DFT results

compound, space group, system, functional, remark, result
Pd on Al(110) in pseudomorphic registry, -, 1 monolayer, r2SCAN+rVV10, -, Φ 4.58 eV; shortest interfacial bond length to substrate Al 2.41 Å; absolute Hirshfeld spin moment per atom of the top layer 0.00 Bohr magnetons; d-band center (ε_d) of the topmost layer relative to E_F -3.19 eV
an isolated pair of neutral B and Nb atoms, -, "lowest electronic state found, the interaction energy over the bare nuclei's repulsion", scalar-relativistic r2SCAN, not checked against measurements, interatomic screening function at 0.4 Å separation 0.116; interatomic screening function at 0.45 Å separation 0.0944; interatomic screening function at 0.5 Å separation 0.0777; interatomic screening function at 0.6 Å separation 0.0542; interatomic screening function at 0.7 Å separation 0.0380; interatomic screening function at 0.8 Å separation 0.0261
SiH3SiH2(ads) on Si-precovered Rh(111) with an Si areal density of 9.9 × 10^14 cm⁻², -, 1.01 nm² cell, r2SCAN+rVV10//rev-vdW-DF2, the same calculation in rev-vdW-DF2 missed its lab check on clean surfaces; the slab's lower magnetic state isn't used, ΔE_form (ref. SiH4(g) and H2(g)) -1.03 eV
Ir_n (n = 2) on an α-cristobalite SiO2(101) slab with 4.9 surface Si-H bonds per nm², -, "lowest form found, including any reaction with the surface", rev-vdW-DF2, "the same calculation in r2SCAN+rVV10 missed its lab check; it reacts with the surface, and a lower structure may well be missing", energy per metal atom referenced to the bulk phase of the metal 2.85 eV; cluster binding energy per atom with respect to atoms in vacuum (> 0 if bound) 4.86 eV
4H-SiC, P63mc, "interstitial Al, in the lowest form on its migration path", HSE06, a rival form or path lies close; not checked against measurements, "relaxation volume for q = +1, E_F at the VBM 14.0 Å3; relaxation volume for q = +1, E_F at the CBM 14.4 Å3"
intermediate in the aqueous cleavage of the Si-Si bond of SiH3-SiH3 (a cluster model of silicon) by HF2⁻ with NH4⁺, -, "3 further explicit waters, etchant at 1 mol/L, its parts already together, associative path; at this point: adduct", ωB97M-V/SMD//B3LYP-D4, -, Si-Si WBO (bond to leaving group) 0.86; net atomic charge of the silicon centre from intrinsic atomic orbitals 0.63 e; leaving-silicon IAO charge 0.22 e; new-bond Si–F Wiberg index 0.27
tungstenite (WS2), P63/mmc, "N_S, 2H polytype, at the measured lattice, charge -1, atom: S with 3 W at 2.41 to 2.42 Å and 1 N at 2.76 Å, 2.8 Å from the defect", HSE06 ΔSCF on r2SCAN geometries, "such values missed their lab check, which had only other elements", change in sulfur 2p binding energy from its perfect-crystal value -0.65 eV
N2 on Si(100)-(2×1) with each dimer atom capped by a single Cl, -, "coverage 0.85 per nm², intact", r2SCAN+rVV10, -, "total Bader charge summed over the adsorbate atoms, net of nuclear charge 0.00 e; vacuum-level change caused by the adsorbate -0.01 eV"
Ge on Sn's site in free-standing monolayer SnO, -, -, HSE06, an unsure charge correction; such values missed their lab check, E(0/2+) - E_VBM 0.69 eV; E_CBM - E(0/2+) 3.30 eV; vacuum-aligned ε(+2/0) -5.41 eV
amorphous HfO2 on monolayer MoS2, -, Hf atom (bonded to 6 O at 2.02 to 2.46 Å; 2.1 Å from the defect's centre; 2.0 Å into the amorphous HfO2 from the interface) at an O dangling bond (backed by one Hf) (charge -1; 2.0 Å into the amorphous HfO2 from the interface) in a stack, PBEsol ΔSCF on HSE06+D3(BJ) geometries, atoms' shifts narrowly missed their lab check; one small model of the interface; the frozen core made Hf's shifts 21% too large in test molecules, Hf 4f core-level shift (CLS) referenced to the same atom in the defect-free cell -0.18 eV; contribution of initial-state effects to the hafnium 4f XPS shift compared with the same atom without the defect -0.15 eV; contribution of final-state screening to the hafnium 4f XPS shift compared with the same atom without the defect -0.03 eV
reaction Mo(cyclo[CCHCHCHCH])(Cp)* → Mo(Cp)* + cyclo[CCHCHCHCH]* on Mo(111), -, -, harmonic transition-state theory on r2SCAN+rVV10//rev-vdW-DF2, the same calculation in rev-vdW-DF2 missed its lab check on barriers, "log10 of the forward rate constant in s⁻¹ at 200 °C 5.6; log10 of the forward rate constant in s⁻¹ at 300 °C 7.0; log10 of the forward rate constant in s⁻¹ at 400 °C 7.9; log10(k_rev/s⁻¹) at 300 °C, per site at unit coverages 1.8"
gaseous InMe2(SH), -, name: dimethyl(sulfanyl)indium, PBE0-D3(BJ)//ωB97X-D3(BJ), not checked against measurements, IE_v 9.12 eV; ionization energy (adiabatic) 8.49 eV; EA (adiabatic) 0.61 eV; anion VDE 1.42 eV
gaseous SnHBr3, -, name: tribromohydridotin, r2SCAN-D4//ωB97X-D3(BJ), not checked against measurements, IE_v 10.12 eV; ionization energy (adiabatic) 9.93 eV; vertical electron affinity EA_v 0.88 eV; EA (adiabatic) 2.21 eV; anion VDE 3.15 eV
a-InGaZnO4 obtained at a quenching rate of 270 K ps⁻¹, -, "O atom (neighbours Ga at 1.81 Å (which has 4 O), In at 2.09 Å (6 O), In at 2.14 Å (6 O)), defect-free, quenched sample 6", r2SCAN ΔSCF, not checked against measurements; a learned potential made the glass, core-electron binding energy shift ΔCEBE of O 1s from the O mean in the defect-free film -0.11 eV
freestanding (100)-oriented monoclinic HfO2 (P21/c) thin film with a thickness of 6 cation layers, -, with 1 NH3 taken up on each face per 27 Å² cell, r2SCAN+rVV10, not checked against measurements; sensitive to the arrangement of H; the k-mesh can miss a band edge, "EA (bulk band edge, mean of both faces) 1.29 eV"
gaseous hafnium tetrafluoride (HfF4), -, "Hf atom (bonded to 4 F), isolated molecule", HSE06 ΔSCF on r2SCAN+rVV10 geometries, "its lab check passed, but lacked some of these elements; less sure for a transition metal in a compound", shift in Hf 4f7/2 core ionisation energy relative to hafnium attached to 4 Cl in HfCl4 gas 1.01 eV